1. silver perrhenate (I41/a, No. 88), (001) slab, 8.7-Å-thick slab: BLYP ionization potential 7.38 eV
2. CoAl4 (I4/m, No. 87), (001) slab, 3.8-Å-thick slab: DFT (LDA) workfunction 4.14 eV
3. Te5Se3 (Pm-3m, No. 221): PET-OMAD-S (machine-learned potential) (remark: doubtful: the cell and its end members may not have kept one structure) mixing energy relative to Te and Se in the Pm-3m structure -9.520 meV/atom
4. Ag2Cu2Al (I4mm, No. 107): PBE+D4 DOS within ~0.2 eV of EF 0.259 states/eV per atom
5. ZnCdSe2 (P-4m2): PBE+D3(BJ) volume per atom 23.0 Å³/atom
6. ordered YSc2Al0.5Ga0.5N4 (P1, No. 1): DFT (PBEsol) enthalpy of formation -1.60 eV/atom
7. ordered Hg0.2Mg0.8Te (I-4, No. 82), (100) slab, 20.4-Å-thick slab: RPBE ionization potential 5.47 eV
8. In2AlP2Sb (Imm2, No. 44), (010) slab, 10.7-Å-thick slab: r2SCAN+D4 (remark: doubtful: it includes the strain energy of another functional's geometry) surface energy γ 0.77 J/m²
9. wurtzite MgTe (P63mc): HSEsol computed largest gap near EF 3.182 eV, computed energy of the lowest unoccupied state relative to the highest occupied state 3.182 eV; vs observed: band gap = 3.49 eV (β, wurtzite, direct)
10. calcium iodide (Pnnm, No. 58), (001) slab, 9.1-Å-thick slab: PBEsol+D3(BJ) (remark: doubtful: it includes the strain energy of another functional's geometry) surface energy γ 0.44 J/m²
11. HfZr2N3 (P-3m1, No. 164), (10-10) slab, 11.1-Å-thick slab: DFT (PBEsol) workfunction 3.83 eV
12. Ga3P2As (P3m1, No. 156), neutral gallium vacancy (V(Ga)) (next to 1 As and 3 P), 24-atom cell, μi = μi(pure element): DFT (PBEsol) (remark: doubtful) formation energy 3.71 eV
13. Li6F5Cl (P2/m, No. 10), sulfur atom occupying a fluorine lattice site (S(F)) (site 2 of 3), 1 in every 10 substituted: SevenNet-0 (machine-learned potential) energy of substitution 5.03 eV
14. AuNiPdSn (P3m1, No. 156), (11-20) slab, 8.0-Å-thick slab: DFT (PBE) workfunction 4.61 eV
15. C14 Mg2Y (P63/mmc), neutral Y-on-Mg antisite (site 2 of 2), 36-atom cell: DFT (PBEsol) average outward displacement of the defect's nearest neighbors 0.078 Å, largest displacement magnitude among host-lattice atoms 0.099 Å
16. LaMnRuSi2 (I-4m2, No. 119), (100) slab, 4.1-Å-thick slab: WC net spin moment 0.70 μB/atom